Computed values

* F_i defect in amorphous Ga-Zn oxide, cation ratio Ga:Zn = 2:1, site where it relaxes to a fluoride ion in the -1 charge state, F coordinated to Ga (2.05 Å) and Zn (2.05 Å), Fermi level at the CBM, relative to ½F2: DD-PBE0 (remark: a learned potential made the glass; not checked against measurements; one site in one model; includes a lasting rearrangement of the glass) energy of formation for charge state -1 -4.69 eV
* ZrSi2 in Cmcm, neutral Zr vacancy defect, element-rich limits at μi = μi(pure element) or where a vacancy formation energy reaches zero, other compounds neglected: RPBE on r²SCAN geometries (remark: not checked against measurements) energy of formation at Zr-rich chemical potentials 3.05 eV, energy of formation at Si-rich chemical potentials 1.39 eV
* atomic H on Si-terminated CoSi2(111) with 6.1 H per nm² preadsorbed, slab cell with a surface area of 1.49 nm²: r²SCAN+rVV10//rev-vdW-DF2 (remark: the same calculation in rev-vdW-DF2 missed its lab check on clean surfaces) reaction energy of formation from gaseous H2 -0.32 eV
* SiH3SiHSiH3 on Si-terminated NbSi2(10-12) with a preadsorbed CH3 density of 7.8 × 10¹⁴ cm⁻², slab cell with a surface area of 1.53 nm²: RPBE//rev-vdW-DF2 (remark: the same calculation in rev-vdW-DF2 missed its lab check on clean surfaces; the surface itself rearranges; the layer rearranges into a higher form than its reference, and a lower one may exist; an adsorbed state may be short-lived; may include a further rebuilding of the surface) formation energy referenced to gas-phase SiH4 and H2 2.33 eV, ΔΔE_ads vs. clean surface (positive = weaker binding) 2.88 eV